Relaxed structures from a DFT study of dicobalt hexacarbonyl tert-butylacetylene adsorbed on Ru(0001), with a full layer of H in fcc hollows

They can include metastable forms and reference structures, such as a clean host or a free molecule. Learned potentials proposed many of the starting structures, and made any amorphous part.

A slab (C12Co2H35O6Ru100), relaxed in r2SCAN+rVV10 with the first 50 atoms held:
155
Lattice="13.485 0 0 -6.7425 11.6784 0 0 0 31" pbc="T T F"
Ru 0 1.557 5
Ru 2.697 1.557 5
Ru 5.394 1.557 5
Ru 8.091 1.557 5
Ru 10.788 1.557 5
Ru -1.349 3.893 5
Ru 1.349 3.893 5
Ru 4.045 3.893 5
Ru 6.742 3.893 5
Ru 9.44 3.893 5
Ru -2.697 6.229 5
Ru 0 6.229 5
Ru 2.697 6.229 5
Ru 5.394 6.229 5
Ru 8.091 6.229 5
Ru -4.045 8.564 5
Ru -1.349 8.564 5
Ru 1.349 8.564 5
Ru 4.045 8.564 5
Ru 6.742 8.564 5
Ru -5.394 10.9 5
Ru -2.697 10.9 5
Ru 0 10.9 5
Ru 2.697 10.9 5
Ru 5.394 10.9 5
Ru 1.349 0.779 7.126
Ru 4.045 0.779 7.126
Ru 6.742 0.779 7.126
Ru 9.44 0.779 7.126
Ru 12.136 0.779 7.126
Ru 0 3.114 7.126
Ru 2.697 3.114 7.126
Ru 5.394 3.114 7.126
Ru 8.091 3.114 7.126
Ru 10.788 3.114 7.126
Ru -1.349 5.45 7.126
Ru 1.349 5.45 7.126
Ru 4.045 5.45 7.126
Ru 6.742 5.45 7.126
Ru 9.44 5.45 7.126
Ru -2.697 7.786 7.126
Ru 0 7.786 7.126
Ru 2.697 7.786 7.126
Ru 5.394 7.786 7.126
Ru 8.091 7.786 7.126
Ru -4.045 10.121 7.126
Ru -1.349 10.121 7.126
Ru 1.349 10.121 7.126
Ru 4.045 10.121 7.126
Ru 6.742 10.121 7.126
Ru 0.004 1.557 9.232
Ru 2.7 1.556 9.235
Ru 5.396 1.556 9.235
Ru 8.093 1.556 9.234
Ru 10.791 1.557 9.234
Ru -1.345 3.892 9.235
Ru 1.351 3.891 9.235
Ru 4.048 3.891 9.235
Ru 6.745 3.891 9.236
Ru 9.442 3.891 9.235
Ru -2.694 6.227 9.236
Ru 0.003 6.227 9.236
Ru 2.7 6.225 9.233
Ru 5.397 6.227 9.235
Ru 8.094 6.227 9.236
Ru -4.043 8.563 9.236
Ru -1.346 8.562 9.236
Ru 1.351 8.562 9.235
Ru 4.048 8.562 9.233
Ru 6.745 8.562 9.236
Ru -5.391 10.898 9.235
Ru -2.695 10.898 9.236
Ru 0.002 10.898 9.234
Ru 2.699 10.899 9.232
Ru 5.397 10.899 9.233
Ru 1.349 0.779 11.347
Ru 4.046 0.779 11.347
Ru 6.744 0.779 11.346
Ru 9.437 0.785 11.341
Ru 12.142 0.78 11.342
Ru 0.002 3.115 11.346
Ru 2.697 3.113 11.348
Ru 5.395 3.113 11.348
Ru 8.091 3.114 11.347
Ru 10.788 3.115 11.348
Ru -1.347 5.45 11.348
Ru 1.349 5.449 11.347
Ru 4.046 5.449 11.347
Ru 6.743 5.449 11.348
Ru 9.439 5.449 11.348
Ru -2.696 7.786 11.348
Ru 0 7.786 11.347
Ru 2.697 7.782 11.344
Ru 5.394 7.785 11.348
Ru 8.091 7.785 11.348
Ru -4.045 10.121 11.348
Ru -1.348 10.121 11.348
Ru 1.343 10.121 11.343
Ru 4.05 10.118 11.337
Ru 6.743 10.122 11.348
H 10.805 0.019 12.349
H -0.002 0.004 12.383
H 2.696 0.001 12.381
H 5.392 0.001 12.374
H 8.087 0.003 12.377
H 1.348 2.336 12.381
H 4.045 2.336 12.381
H 6.736 2.332 12.379
H 9.445 2.333 12.381
H 12.134 2.337 12.372
H 0 4.673 12.381
H 2.697 4.671 12.381
H 5.394 4.671 12.381
H 8.089 4.674 12.382
H 10.787 4.669 12.383
H -4.046 7.008 12.381
H -1.349 7.007 12.382
H 1.352 7.006 12.375
H 4.041 7.006 12.379
H 6.74 7.009 12.383
H -2.697 9.345 12.382
H 0.001 9.347 12.384
H 2.688 9.323 12.357
H 5.391 9.343 12.379
H 8.089 9.344 12.383
H 3.02 10.783 13.842
H 4.43 8.224 14.714
H 5.945 10.323 14.785
C 2.978 10.832 14.915
O 7.927 2.581 15.123
O 12.211 1.93 15.175
O 1.006 7.684 15.178
O -0.795 11.637 15.184
C 8.661 1.812 15.544
C 11.281 1.399 15.579
C 1.265 8.718 15.592
C 0.144 11.127 15.588
C 4.556 8.146 15.797
C 6.027 10.165 15.864
H 5.436 7.53 15.997
H 6.874 9.501 16.049
C 3.584 10.391 16.025
Co 9.83 0.619 16.171
H 3.684 7.639 16.213
Co 1.619 10.325 16.191
H 6.238 11.124 16.341
C 4.745 9.534 16.43
C 9.963 0.899 17.928
C 4.857 9.405 17.947
C 1.416 10.117 17.952
H 5.721 8.791 18.209
H 3.966 8.933 18.366
H 4.98 10.382 18.415
O 10.053 1.066 19.054
O 1.298 9.985 19.08

A slab (C12Co2H35O6Ru100), relaxed in r2SCAN+rVV10 with the first 50 atoms held:
155
Lattice="13.485 0 0 -6.7425 11.6784 0 0 0 31" pbc="T T F"
Ru 0 1.557 5
Ru 2.697 1.557 5
Ru 5.394 1.557 5
Ru 8.091 1.557 5
Ru 10.788 1.557 5
Ru -1.349 3.893 5
Ru 1.349 3.893 5
Ru 4.045 3.893 5
Ru 6.742 3.893 5
Ru 9.44 3.893 5
Ru -2.697 6.229 5
Ru 0 6.229 5
Ru 2.697 6.229 5
Ru 5.394 6.229 5
Ru 8.091 6.229 5
Ru -4.045 8.564 5
Ru -1.349 8.564 5
Ru 1.349 8.564 5
Ru 4.045 8.564 5
Ru 6.742 8.564 5
Ru -5.394 10.9 5
Ru -2.697 10.9 5
Ru 0 10.9 5
Ru 2.697 10.9 5
Ru 5.394 10.9 5
Ru 1.349 0.779 7.126
Ru 4.045 0.779 7.126
Ru 6.742 0.779 7.126
Ru 9.44 0.779 7.126
Ru 12.136 0.779 7.126
Ru 0 3.114 7.126
Ru 2.697 3.114 7.126
Ru 5.394 3.114 7.126
Ru 8.091 3.114 7.126
Ru 10.788 3.114 7.126
Ru -1.349 5.45 7.126
Ru 1.349 5.45 7.126
Ru 4.045 5.45 7.126
Ru 6.742 5.45 7.126
Ru 9.44 5.45 7.126
Ru -2.697 7.786 7.126
Ru 0 7.786 7.126
Ru 2.697 7.786 7.126
Ru 5.394 7.786 7.126
Ru 8.091 7.786 7.126
Ru -4.045 10.121 7.126
Ru -1.349 10.121 7.126
Ru 1.349 10.121 7.126
Ru 4.045 10.121 7.126
Ru 6.742 10.121 7.126
Ru 0.004 1.556 9.233
Ru 2.701 1.556 9.233
Ru 5.397 1.556 9.235
Ru 8.093 1.556 9.234
Ru 10.79 1.556 9.233
Ru -1.346 3.892 9.236
Ru 1.352 3.891 9.234
Ru 4.048 3.891 9.236
Ru 6.745 3.891 9.236
Ru 9.442 3.892 9.234
Ru -2.694 6.227 9.236
Ru 0.003 6.227 9.236
Ru 2.7 6.227 9.236
Ru 5.397 6.227 9.236
Ru 8.094 6.227 9.236
Ru -4.043 8.563 9.236
Ru -1.346 8.563 9.236
Ru 1.351 8.563 9.236
Ru 4.049 8.562 9.234
Ru 6.745 8.561 9.233
Ru -5.391 10.898 9.235
Ru -2.694 10.899 9.236
Ru 0.003 10.898 9.235
Ru 2.699 10.898 9.235
Ru 5.397 10.897 9.232
Ru 1.353 0.781 11.344
Ru 4.047 0.779 11.347
Ru 6.742 0.778 11.348
Ru 9.438 0.779 11.346
Ru 12.136 0.78 11.333
Ru 0.002 3.115 11.346
Ru 2.697 3.113 11.348
Ru 5.395 3.114 11.348
Ru 8.091 3.115 11.348
Ru 10.788 3.115 11.347
Ru -1.347 5.45 11.348
Ru 4.045 5.45 11.348
Ru 1.349 5.45 11.347
Ru 6.743 5.45 11.348
Ru 9.439 5.451 11.348
Ru -2.697 7.786 11.348
Ru 0.001 7.785 11.348
Ru 2.697 7.784 11.347
Ru 5.394 7.787 11.349
Ru 8.092 7.785 11.347
Ru -4.045 10.12 11.347
Ru -1.348 10.121 11.348
Ru 1.348 10.121 11.347
Ru 4.047 10.118 11.345
Ru 6.744 10.117 11.344
H 2.695 0.004 12.373
H 5.392 0.001 12.382
H 8.091 0.002 12.382
H 1.346 2.331 12.382
H 4.044 2.338 12.381
H 6.743 2.336 12.382
H 9.441 2.337 12.38
H -1.348 2.352 12.369
H -2.698 4.673 12.38
H -0.002 4.672 12.379
H 2.696 4.67 12.381
H 5.393 4.672 12.381
H 8.09 4.672 12.382
H -4.046 7.007 12.382
H -1.349 7.007 12.381
H 1.348 7.008 12.382
H 4.046 7.009 12.382
H 6.738 7.007 12.381
H -5.396 9.348 12.378
H -2.698 9.344 12.383
H 0 9.343 12.382
H 2.697 9.343 12.372
H 5.393 9.348 12.386
H -6.714 11.664 12.351
H 4.022 11.668 12.363
H 12.245 0.573 13.842
H 9.358 1.139 14.75
H 10.927 3.197 14.744
C 12.299 0.531 14.919
O 0.82 3.666 15.169
O 7.333 8.766 15.179
O 3.043 9.458 15.193
O -4.153 11.363 15.202
C 1.651 0.208 15.59
C 0.553 2.633 15.582
C 6.597 9.544 15.578
C 3.976 9.984 15.593
C 9.265 1.268 15.831
C 10.78 3.257 15.826
C 11.7 0.987 16.026
H 8.427 1.941 16.025
H 9.91 3.887 16.021
Co 0.184 1.031 16.185
Co 5.434 10.755 16.184
H 9.034 0.301 16.278
H -1.831 3.739 16.268
C 10.552 1.861 16.429
C 0.394 1.242 17.944
C 10.417 1.965 17.947
C 5.288 10.493 17.943
H 9.571 2.606 18.205
H 10.249 0.984 18.393
H 11.316 2.396 18.391
O 0.515 1.377 19.071
O 5.188 10.339 19.07
